* hydroxylated m-HfO2(-111) surface (OH coverage: 2.3 nm⁻² terminal, 2.3 nm⁻² bridging), band of the antisymmetric Hf-O stretch of O bonded to three Hf and Ti (mixed with the Hf-O stretch of O bonded to Hf and Ti; Ti-O stretch of O bonded to three Hf and Ti; one mode per cell) at the reacting site after the step O-H* + TiCl4 → O-TiCl3* + HCl, 1.3 nm² cell: rev-vdW-DF2 (remark: the product may have lower forms) avg. bond length (stretching bonds) 2.256 Å
* bare (0001)-oriented Ru, band of the symmetric C-H stretch of CH3 bonded to Al (one mode per cell) at the reacting site after the step AlMe3 → AlMe2* + Me*, 1.0 nm² cell: r2SCAN+rVV10 (remark: the product may have lower forms) avg. bond length (stretching bonds) 1.095 Å, Cartesian interatomic force constant along the bond 29.9 eV/Å²
* hydroxylated α-cristobalite SiO2(101) (single silanols, 4.9 OH/nm²), band of the Si-O stretch of OH bonded to Si (mixed with the bend of OH bonded to Si; motion of the slab's own bonds; the 2nd highest in wavenumber of 3 such; one mode per cell) at the reacting site after the step O-HfBr3* + H → O-HfBr2* + HBr (earlier: HfBr4 binds at O-H and loses Br as HBr), 1.6 nm² cell: PBEsol (remark: the product may have lower forms) avg. bond length (stretching bonds) 1.642 Å
* bare (111)-oriented Al, band of the Al-F stretch of F bonded to Al and Mo (the lower in wavenumber of 2 such; 3 modes per cell) at the reacting site after the step MoF6 → MoF5* + F*, 1.1 nm² cell: rev-vdW-DF2 (remark: the product may have lower forms) avg. bond length (stretching bonds) 1.832 Å
* (0001)-oriented β-Si3N4 with 6.0 NH2 and 6.0 NH surface species per nm², band of the Si-N stretch of NH2 bonded to Si (mixed with the rock of CH3 bonded to Si; one mode per cell) at the reacting site after the step N-H* + SiMe3Cl → N-SiMe3* + HCl, 1.5 nm² cell: PBEsol (remark: the product may have lower forms) avg. bond length (stretching bonds) 1.726 Å
* bare Rh(111), band of the C-O stretch of O bonded to C and Rh (one mode per cell) at the reacting site after the step CoCp(CO)2 → Co(C5H5)(CO)* + CO*, 1.0 nm² cell: r2SCAN+rVV10 (remark: the product may have lower forms) avg. bond length (stretching bonds) 1.237 Å, Cartesian interatomic force constant along the bond 50.9 eV/Å²
* hydroxylated (-111)-oriented monoclinic ZrO2 surface with 4.5 × 10¹⁴ bridging OH/cm², band of the O-H stretch of OH bonded to Hf and two Zr (one mode per cell) at the reacting site before the step O-HfCl3* + H2O → O-HfCl2(OH)* + HCl (earlier: HfCl4 binds at O-H and loses Cl as HCl), 1.3 nm² cell: PBEsol avg. bond length (stretching bonds) 0.978 Å
* OH-terminated α-Al2O3(0001) with 15.3 bridging OH nm⁻², band of the O-H stretch of weakly hydrogen-bonded OH bonded to two Al (one mode per cell) at the reacting site after the step O-SiMe3* + TiCl4 → O-TiCl3* + SiMe3Cl (earlier: SiMe3(NMe2) binds at O-H and loses NMe2 as HNMe2), 1.4 nm² cell: PBEsol (remark: the product may have lower forms) avg. bond length (stretching bonds) 0.986 Å
* a-InGaZnO4 with 6.9 surface OH sites per nm², band of the Ga-O stretch of O bonded to Ga and Si (mixed with the symmetric Si-C stretch of CH3 bonded to Si; Si-O stretch of O bonded to Ga and Si; one mode per cell) at the reacting site before the step O-H* + O-SiMe2(NMe2)* → (O)2SiMe2* + HNMe2 (earlier: SiMe2(NMe2)2 binds at O-H and loses NMe2 as HNMe2), 1.2 nm² cell: rev-vdW-DF2 (remark: one small patch, and a learned potential made the glass) avg. bond length (stretching bonds) 1.813 Å
* Si(110) slab with H atoms on the remaining surface sites, band of the Si-Cl stretch of Cl bonded to Si (2 modes per cell) at the reacting site after the step SiH2Cl2(g) → SiH2Cl* + Cl* (at two bonded surface atoms (bare Si and bare Ge)), 1.3 nm² cell: r2SCAN+rVV10 (remark: the product may have lower forms) avg. bond length (stretching bonds) 2.071 Å, Cartesian interatomic force constant along the bond 13.8 eV/Å²
* bare (111)-oriented Au, band of the antisymmetric N-C stretch of CH3 bonded to N (mixed with the rock of CH3 bonded to N; one mode per cell) at the reacting site after the step SiMe3(NMe2) → SiMe3* + NMe2*, 1.2 nm² cell: r2SCAN+rVV10 (remark: the real surface's full reconstruction is left out; the product may have lower forms) avg. bond length (stretching bonds) 1.461 Å, Cartesian interatomic force constant along the bond 18.6 eV/Å², weight of the assigned motion in the band 68 %
* hydroxylated MgO(111) with 13.1 bridging OH groups per nm², band of the O-H stretch of weakly hydrogen-bonded OH bonded to three Mg (2 modes per cell) at the reacting site after the step O-H* + Hf(NMe2)4 → O-Hf(NMe2)3* + HNMe2, 0.9 nm² cell: PBEsol (remark: the product may have lower forms) avg. bond length (stretching bonds) 0.966 Å